Simulation summary

crystal & symmetry & system & theory & result \\
\hline
PdNi2 & Immm & (100) surface, 5.3 Å film & DFT (PBE) & mean distance to the nearest neighbour 2.479 Å; distance between the film's outermost nuclei 3.982 Å; shortest distance between two atoms 2.453 Å \\
rock-salt YN(110) surface & - & thickness t = 10.4 Å & DFT (PBE) & mean distance to the nearest neighbour 2.282 Å; distance between the film's outermost nuclei 8.460 Å; shortest distance between two atoms 2.250 Å \\
rutile HfO2 & P42/mnm & (110) surface, 10.4 Å film & r2SCAN meta-GGA & mean distance to the nearest neighbour 2.017 Å; distance between the film's outermost nuclei 9.430 Å; shortest distance between two atoms 1.965 Å \\
double perovskite Ba2LiOsO6(110) surface & - & thickness t = 8.6 Å & DFT (PBEsol) & mean distance to the nearest neighbour 2.054 Å; distance between the film's outermost nuclei 8.183 Å; shortest distance between two atoms 1.796 Å \\
Ni2GeSi & - & (100) surface slab, thickness ~9 Å, V replacing the outermost Ge atoms & DFT (PBEsol) & mean distance to the nearest neighbour 2.318 Å; height between the outermost atoms 7.642 Å; distance from a replaced site to the nearest atom of the rest of the film 2.425 Å \\
Fe4Co & - & (100) surface slab, ≈11-Å-thick layer, film plane {211} in the underlying cubic frame, outermost Fe exchanged for Ru & DFT (PBEsol) & mean distance to the nearest neighbour 2.400 Å; height between the outermost atoms 10.45 Å; distance from a replaced site to the nearest atom of the rest of the film 2.416 Å \\
HfSi & - & (100) surface slab, thickness ~14 Å, Sc replacing the outermost Hf atoms & DFT (PBEsol) & mean distance to the nearest neighbour 2.551 Å; height between the outermost atoms 12.32 Å; distance from a replaced site to the nearest atom of the rest of the film 2.619 Å \\
YInN2(100) surface & P4/nmm & thickness t = 3.4 Å & DFT (PBE) & mean distance to the nearest neighbour 2.181 Å; distance between the film's outermost nuclei 1.724 Å; shortest distance between two atoms 2.179 Å \\
MoSTe & R3m & sheet, 1 layer & PBE+D3(BJ) & mean distance to the nearest neighbour 2.519 Å; height between the outermost atoms 3.391 Å; lattice constant a 3.325 Å \\
orthorhombic MoGe2(100) surface & - & thickness t = 9.5 Å & DFT (PBEsol) & mean distance to the nearest neighbour 2.571 Å; distance between the film's outermost nuclei 8.451 Å; shortest distance between two atoms 2.537 Å \\
Mg5ZnO6(10-10) surface & P31m & thickness t = 9.9 Å & DFT (PBE) & mean distance to the nearest neighbour 1.950 Å; distance between the film's outermost nuclei 8.301 Å; shortest distance between two atoms 1.904 Å \\
HfMoSi(010) surface & Pnma & thickness t = 3.5 Å & DFT (PBEsol) & mean distance to the nearest neighbour 2.466 Å; distance between the film's outermost nuclei 2.071 Å; shortest distance between two atoms 2.255 Å \\
TiO2 & - & (100) surface slab, thickness ~14 Å, S replacing the outermost O atoms & DFT (PBE) & mean distance to the nearest neighbour 1.958 Å; height between the outermost atoms 14.69 Å; distance from a replaced site to the nearest atom of the rest of the film 2.313 Å \\
CoCuAl & I4mm & (100) surface, 5.7 Å film & DFT (PBE) & mean distance to the nearest neighbour 2.435 Å; distance between the film's outermost nuclei 4.176 Å; shortest distance between two atoms 2.404 Å \\
HfPtSi(001) surface & Pnma & thickness t = 11.2 Å & DFT (PBEsol) & mean distance to the nearest neighbour 2.538 Å; distance between the film's outermost nuclei 9.849 Å; shortest distance between two atoms 2.422 Å \\
Ag & - & (111) surface slab, thickness ~9 Å, Fe replacing the outermost Ag atoms & DFT (PBEsol) & mean distance to the nearest neighbour 2.710 Å; height between the outermost atoms 6.643 Å; distance from a replaced site to the nearest atom of the rest of the film 2.710 Å \\
CrFeTe2(010) surface & Imm2 & thickness t = 11.4 Å & DFT (PBE) & mean distance to the nearest neighbour 2.612 Å; distance between the film's outermost nuclei 11.34 Å; shortest distance between two atoms 2.381 Å \\
alpha-ZrSi(100) surface & - & thickness t = 13.9 Å & DFT (PBEsol) & mean distance to the nearest neighbour 2.566 Å; distance between the film's outermost nuclei 12.32 Å; shortest distance between two atoms 2.425 Å \\
RhGe(11-20) surface & P63mc & thickness t = 5.6 Å & DFT (PBE) & mean distance to the nearest neighbour 2.455 Å; distance between the film's outermost nuclei 2.916 Å; shortest distance between two atoms 2.416 Å \\
HfCoNiSi2(100) surface & I-4m2 & thickness t = 3.7 Å & DFT (PBEsol) & mean distance to the nearest neighbour 2.242 Å; distance between the film's outermost nuclei 2.995 Å; shortest distance between two atoms 2.191 Å \\
MgZnO2(11-20) surface & R3m & thickness t = 6.5 Å & DFT (PBEsol) & mean distance to the nearest neighbour 1.904 Å; distance between the film's outermost nuclei 4.874 Å; shortest distance between two atoms 1.852 Å \\
Fe5PtNi4(110) surface & P4/mmm & thickness t = 3.6 Å & DFT (PBEsol) & mean distance to the nearest neighbour 2.402 Å; distance between the film's outermost nuclei 1.947 Å; shortest distance between two atoms 2.377 Å \\
HfSnSe4 & C2/m & isolated sheet, 1L & PBE+D3(BJ) & mean distance to the nearest neighbour 2.670 Å; height between the outermost atoms 3.368 Å; lattice constant a 3.779 Å; lattice constant b 13.15 Å \\
KBiS2(110) surface & P4/mmm & thickness t = 14.8 Å & DFT (PBEsol) & mean distance to the nearest neighbour 2.799 Å; distance between the film's outermost nuclei 12.93 Å; shortest distance between two atoms 2.668 Å \\